First-principles data

Compound; Space group; Theory; Result
monoclinic Rb2Ce2ScS6; C2/m; r²SCAN+rVV10; "nearest neighbours (Sc–S) 2.61 Å; nearest neighbours (Ce–S) 2.77 Å; nearest neighbours (Rb–S) 3.31 Å"
orthorhombic Pd6Cu5As; Immm; r2SCAN; "nearest neighbours (Pd–As) 2.52 Å; nearest neighbours (Pd–Cu) 2.52 Å"
C20H32O6; C2; r²SCAN+rVV10; "nearest neighbours (C–H) 1.09 Å; nearest neighbours (C–O) 1.21 Å; nearest neighbours (C–C) 1.34 Å"
FrCo5Se8; C2/m; r2SCAN; "nearest neighbours (Co–Se) 2.33 Å; nearest neighbours (Fr–Se) 3.53 Å"
monoclinic Ta2NiAs; P2_1/m; r2SCAN; "nearest neighbours (Ni–As) 2.28 Å; nearest neighbours (Ta–Ni) 2.58 Å"
cubic LaCu3O4; Pm-3n; r²SCAN+U; "nearest neighbours (Cu–O) 2.04 Å; nearest neighbours (La–O) 2.50 Å"
LiCu5Br12; C2/m; r²SCAN+rVV10; "nearest neighbours (Cu–Br) 2.35 Å; nearest neighbours (Li–Br) 2.56 Å"
rhombohedral Sc4Ru3Sn; R-3m; r2SCAN; "nearest neighbours (Sc–Ru) 2.66 Å; nearest neighbours (Sc–Sn) 2.91 Å"
tetragonal ordered YMg0.75Zn0.25; P4/mmm; r2SCAN; "nearest neighbours (Y–Zn) 3.12 Å; nearest neighbours (Y–Mg) 3.27 Å"
orthorhombic C12H10Br2CdN4S4; P2_12_12; r²SCAN+rVV10; "nearest neighbours (N–H) 1.03 Å; nearest neighbours (C–H) 1.08 Å; nearest neighbours (C–N) 1.17 Å; nearest neighbours (C–C) 1.37 Å; nearest neighbours (C–S) 1.65 Å; nearest neighbours (Cd–S) 2.56 Å"
orthorhombic Ba2Au3Sb; Fmmm; r2SCAN; "nearest neighbours (Au–Au) 2.78 Å; nearest neighbours (Au–Sb) 2.78 Å; nearest neighbours (Ba–Au) 3.49 Å"
monoclinic NaLiMnSe3; P2_1/m; r2SCAN; "nearest neighbours (Li–Se) 2.43 Å; nearest neighbours (Mn–Se) 2.50 Å; nearest neighbours (Na–Se) 3.01 Å"